DFT results

the reaction CH2CHCHCH* + O* → CH2CHCCH* + OH* on Ru(10-15) | harmonic transition-state theory on rev-vdW-DF2 (remark: this method missed its lab check on barriers) | log10 of the forward rate constant in s⁻¹ at 200 °C, per site at unit coverages -2.4 | log10 of the forward rate constant in s⁻¹ at 300 °C, per site at unit coverages 0.3 | log10 of the forward rate constant in s⁻¹ at 400 °C, per site at unit coverages 2.2 | log10 of the reverse rate constant in s⁻¹ at 300 °C, per site at unit coverages -0.3
F-43m 3C-SiC with Ga impurities filling 3.12% of the C sites (N_Ga = 1.5×10²¹ cm⁻³), periodic dopants in the neutral charge state, lattice vectors of the r2SCAN-relaxed undoped host, spin-orbit effects omitted | HSE06 on r²SCAN geometries (remark: not checked against measurements; the valence band edge is ill-defined) | computed mean energy of the second-lowest majority-spin impurity band in the gap (above the valence band edge) 0.95 eV | computed bottom of the second-lowest majority-spin impurity band in the gap (above the valence band edge) 0.75 eV | computed top of the second-lowest majority-spin impurity band in the gap (above the valence band edge) 1.08 eV | filling of the second-lowest majority-spin impurity band in the gap 100 % | share on Ga of the second-lowest majority-spin impurity band in the gap 28 % | percentage of the second-lowest-energy majority-spin dopant-induced gap band residing on atoms next to gallium 24 %
zinc-blende indium antimonide in F-43m, #216, In-site Zn | HSE06 hybrid DFT | dNN(Zn–Sb) at q = -1 2.67 Å | Δr(Zn) from the lattice site, q = -1 0.04 Å
bare Si(100) in the p(2×2) buckled-dimer reconstruction, C atom (bonded to H, 2 C and Zr; one of 5 alike) of intact adsorbed ZrCp(NMe2)3, θ = 0.85 nm⁻² | r²SCAN ΔSCF on r²SCAN+rVV10 geometries (remark: not checked against measurements; partly dissociated, with a bond stretched by over 18%) | initial-state part of the C 1s shift (relative to C bonded to H, 2 C and Zr in gaseous ZrCp(NMe2)3) 1.94 eV
SiHCl3* → SiHCl2* + Cl* on Ni(111) | harmonic transition-state theory on rev-vdW-DF2 (remark: this method missed its lab check on barriers; it probably has a faster way to split; the saddle is mainly another motion than the bond's breaking) | log₁₀ of the forward rate constant kf (s⁻¹) at 200 °C 9.2 | log₁₀ of the forward rate constant kf (s⁻¹) at 300 °C 9.7 | log₁₀ of the forward rate constant kf (s⁻¹) at 400 °C 10.1 | log10 of the reverse rate constant in s⁻¹ at 300 °C, per site at unit coverages -3.0 | log10 of the reaction probability per incident gas molecule at 300 °C -2.8
a-InGaZnO4, Ga atom (bonded to 5 O at 1.82 to 2.11 Å), pristine, quenched model 5 | r²SCAN with semicore states (remark: such values missed their lab check; a learned potential made the glass) | ⁷¹Ga quadrupolar coupling constant C_Q -19.7 MHz
gas-phase reaction e + SiCl2(NH2)2 → SiCl(NH2)2 + Cl⁺ + 2e | B2GP-PLYP-D3(BJ)//ωB97X-D3(BJ) (remark: not checked against measurements) | thermodynamic energy threshold E_thr at 0 K 17.76 eV
intermediate of the gas-phase silylation Pt(MeCp)(CH3)3 + SiH2Cl2 → Pt(SiHCl2)(MeCp)(CH3)2 + CH4, singlet, Pt–C not yet broken, Pt–Si already formed, no other reacting bond present | ωB97X-D3(BJ) | ΔS(298 K, 1 bar) relative to separated reactants -193.7 J/(mol K) | internuclear distance R(Pt–H) of the additional bond between the two reactant fragments 1.54 Å | Pt-H Mayer bond order (extra bond between the reactants) 0.74 | internuclear distance R(C–Si) of the additional bond between the two reactant fragments 2.13 Å | C-Si Mayer bond order (extra bond between the reactants) 0.66 | Hirshfeld partial charge summed over the first reactant's atoms 0.09 e
gas-phase reaction GaMe2(iBu) → GaHMe2 + Me2C=CH2 | ωB97M-V//PBE0-D3(BJ) (remark: this method missed its lab check) | one-step enthalpy of the transition state relative to the reactants at 298 K 126.4 kJ/mol | single-step Gibbs free energy barrier at 298 K and 1 bar 135 kJ/mol | single-step Gibbs free energy barrier at 500 K and 1 bar 139 kJ/mol | single-step Gibbs free energy barrier at 700 K and 1 bar 142 kJ/mol
2nd intermediate in Si-O cleavage with HF2⁻(aq) as the etching species and the Si(OH)3-OSi(OH)3 cluster standing in for SiO2, 3 further explicit waters, etchant at 1 mol/L, associative path; at this point: adduct | ωB97M-V/SMD//B3LYP-D4 | Wiberg bond index of the Si–O bond to the leaving group 0.36 | IAO charge on the central Si atom 1.93 e | charge of the departing O atom in the intrinsic atomic orbital basis -0.88 e | WBI(Si–F, new bond) 0.52
single gas-phase pair of neutral Be and Ru atoms, collision: head-on, energy: CM frame, electronic state: lowest found | scalar-relativistic Hartree-Fock (remark: not checked against measurements) | minimum internuclear distance at a collision energy of 1000 eV 0.3553 Å | minimum internuclear distance at a collision energy of 3000 eV 0.2159 Å
the third intermediate in the aqueous cleavage of the Mo-O bond of MoO2(OH)-OMoO2OH (a cluster model of MoO3) by two HF, 3 further explicit waters, etchant at 1 mol/L, its parts already together, a path on which the metal first binds the new group; at this point: with the bond whole and a new group other than water on the metal | B3LYP-D4/C-PCM | internuclear distance of the scissile Mo–O bond to the leaving group 2.410 Å